crystal	space group	case	theory	remark	result
SrIn2	I41/amd	-	PET-MAD-S 1.6 (machine-learned potential)	-	enthalpy of formation -0.55 eV/atom
BaPt2Cd	R-3m	-	LDA	-	average DOS within approximately ±0.2 eV of the Fermi level 0.442 states/eV per atom; average electron speed at the Fermi level 6.654 10⁵ m/s
W2N	P63/mmc	(0001)-plane biaxial strain: +0.8%	r2SCAN	-	average volume per atom 12.3 Å³/atom
YSeO3F	P21/m	+1.5% uniaxial strain along [100]	PBEsol	-	average volume per atom 16.6 Å³/atom
ZrAl2Ga	I4/mmm	-	PBEsol	without LO-TO splitting	highest-frequency Γ mode without LO–TO splitting 305 cm^-1
AgBC4N4	P-43m	+2.25% strain applied along the [111] axis	r2SCAN	-	calculated band-gap energy 4.60 eV
Zn5S2SeTe2	Cm	+2% biaxial strain in the (001) plane, other dimensions held	HSE06	-	mean NN distance 2.455 angstrom; shortest Zn–neighbor distance in the first coordination shell 2.370 angstrom; longest Zn–neighbour distance in the first coordination sphere 2.704 angstrom
BaMgS2	Cmcm	-	MGGAC	-	calculated lowest direct band-gap energy E_dir 3.235 eV
Sb3GaP4	P3m1	-	HISS+SOC	-	average volume per atom 31.3 Å³/atom
Ag4Au2TaNbSe7S	Pm	-	mTASK	doubtful	average electron effective mass 1.83 m_0
SrGaAlS4	P4/nbm	-	r2SCAN0	-	calculated lowest direct band-gap energy E_dir 5.201 eV
LaAuO3	R-3c	-	SevenNet-l3i5 (machine-learned potential)	-	lowest zone-center optical phonon frequency (negative if imaginary) -223.8 cm^-1